Computed values

Q: What does DFT (PBEsol) give for wurtzite GaN in which Zn replaces 6.25% of the cations and 2.08% of the N sites are left vacant for charge compensation (stress-free, one quasi-random Ga45Zn3N47 cell, uniform polarization reversal through the layered hexagonal structure) (remark: not checked against measurements)?
A: The switching barrier is 421.2 meV per formula unit and the energy of the reversed state relative to the start, with the dopants left in place is 10.6 meV per formula unit.

Task: estimate the r2SCAN+rVV10 result for La-doped wurtzite Al0.67Sc0.33N with La on 12.5% of cation sites (stress-free, one quasi-random Al26Sc16La6N48 cell, uniform polarization reversal through the layered hexagonal structure) (remark: not checked against measurements).
Answer: switching barrier 136.8 meV per formula unit, energy of the reversed state relative to the start, with the dopants left in place 21.6 meV per formula unit and spontaneous polarization (half the charge switched along c) 100.6 μC/cm²

Task: estimate the DFT (PBEsol) result for La,Ge-codoped polar orthorhombic (Pca2_1) ZrO2 with La on 6.25% and Ge on 3.12% of the cation sites and compensating vacancies on 1.56% of the O sites (stress-free, one quasi-random Zr29La2GeO63 cell, uniform polarization reversal through the tetragonal structure) (remark: not checked against measurements; probably an upper bound).
Answer: switching barrier 24.2 meV per formula unit

Task: estimate the r2SCAN+rVV10 result for Gd-doped wurtzite AlN with Gd on 8.33% of cation sites ((0001) film at -1% biaxial strain, one quasi-random Al44Gd4N48 cell, lowest unconstrained path found for polarization reversal in 48 formula units) (remark: not checked against measurements).
Answer: switching barrier 72.0 meV per formula unit